compound	symmetry	case	method	remark	result
CuAlTe2	I-42d	(110) surface, 8.5 Å film	WC	-	ionization energy 4.68 eV
CoPdNi	P3m1	(112̄0) slab, 6.5 Å film	DFT-PBEsol	-	mean distance to the nearest neighbour 2.395 Å; distance between the film's outermost nuclei 5.410 Å; shortest distance between two atoms 2.315 Å
wurtzite AlN	-	neutral Al monovacancy, 36-atom cell	DFT-r2SCAN	-	net spin moment of the cell 3 μB; largest spin moment on one atom 0.242 μB
InGaP₂	P3m1	neutral P monovacancy (site 1 of 6), 36-atom cell, from the pure elements	DFT-PBE	-	formation energy 2.17 eV
B1 ZrN	-	(001) slab, 13.8 Å film	DFT (LDA)	-	surface energy 1.79 J/m2
rock-salt ScSb	Fm-3m	(001) surface, 8.8 Å film	WC	-	density of states within about 0.2 eV of the Fermi level 0.185 states/eV per atom
InAl₄P₃As₂	Imm2	(100) slab, 8.0 Å film	DFT-PBEsol	-	surface energy 0.82 J/m2
PbTiO₃	Pmm2	P at the O position (site 1 of 3), under +0.75% of biaxial strain in the (100) plane, 1 in 18	DFT-PBEsol	doubtful: the moment doesn't fit the electron count, so bands are partly filled on this k-mesh	net spin moment of the cell 0.841 μB; largest spin moment on one atom 0.233 μB